- Ca2MgO3 in P-3m1: DD-RSH-CAM computed band gap 7.66 eV